Calculated properties

compound, space group, functional, result
Ca4Ta2O9, No. 165, DFT (r2SCAN), modulus of rigidity 57 GPa; Young's modulus 148 GPa
Bi2CuO6, I4/m, DFT (r2SCAN), compression modulus 68 GPa
BiPt2P7F24(01-12) slab, No. 160, r²SCAN+rVV10, surface energy 0.12 J/m^2
KSr2Cr4P4, No. 129, r²SCAN+rVV10, volume 22.5 Å³ per atom